First-principles data

Task: estimate the r2SCAN+rVV10 result for octafluorocyclobutane adsorbed on fluorinated anatase TiO2(101), with 5.2 terminal F and 5.2 bridging F per nm² (molecularly adsorbed at 0.86 per nm²).
Answer: shortest nonbonded F···Ti distance between adsorbate F and surface Ti 3.42 Å